Simulation summary

Al1 Cu2 Pt1 (R-3m, no. 166) by DFT (PBE) → V/N 13.4 Å^3/atom
B1 C2 N1 (Pmm2, no. 25) by hybrid DFT (HSE06) → theoretical minimum direct band gap 3.062 eV
SnCd2Te3 (I4/mmm) by PET-OMAD-S (machine-learned potential) → V/N 28.1 Å^3/atom
Mo1 S2 Se2 Ta1 (P3m1, no. 156), +3% equibiaxial strain in (0001), other strain components zero by DFT (r2SCAN) (remark: doubtful: the average over energy may be far from the value at the Fermi level itself, and can even change the other way) → electronic density of states near the Fermi level (within about 0.4 eV) 0.354 states/eV per atom
Cr1 O2 Pd1 (C2/m, no. 12) by revPBE → magnetic moment 0.00 Bohr magnetons per atom
Sb4SeTe5 (P1), +1% biaxial strain in the (100) plane by PBE+D3(BJ) (remark: doubtful: it relaxed to a cell whose proportions differ from the given one's by over 8%) → E_strain 1.340 meV per atom, average of the two in-plane principal stresses (tension taken as positive) 0.715 GPa
As2 Bi1 O10 Ta1 (Pm, no. 6) by MACE-MPA-0 (machine-learned potential) (remark: without LO-TO splitting) → highest optical phonon frequency at Γ 823 cm^-1
Pb6 S3 Se1 Te2 (C2/m, no. 12) by DFT (PBE) → V/N 30.2 Å^3/atom
LaCoO3 (lanthanum cobaltite) (Imma, no. 74), nonmagnetic calculation by PBE+U (remark: doubtful: it includes the strain energy of another functional's geometry) → energy difference ΔE relative to the calculation started from ferromagnetic (FM) order 23.70 meV per Co atom
Ge1 O6 Zr2 (C222, no. 21) by SevenNet-0 (machine-learned potential) → V/N 23.1 Å^3/atom
In2 S1 Te1 (R-3m, no. 166) by PET-OMAD-S (machine-learned potential) → bulk modulus B 52 GPa
NbO2 (niobium dioxide) (C2/m, no. 12) by r²SCAN+rVV10 → electronic density of states near the Fermi level (within about 0.4 eV) 0.267 states/eV per atom
Hf1 O6 Pb2 Ti1 (Pmm2, no. 25) by MACE-MPA-0 (machine-learned potential) → V/N 14.0 Å^3/atom
orthorhombic perovskite magnesium metagermanate, under uniaxial strain of +1.5% in the [001] direction by DFT (PBEsol) (remark: doubtful) → hole effective mass (harmonic mean over directions) 1.476 m0
Bi1 Mg1 Na1 (P4/nmm, no. 129) by PBEsol+D3(BJ)-ATM → bulk modulus B 29 GPa
C5 Si3, freestanding sheet by rSCAN (remark: doubtful) → electron affinity 4.16 eV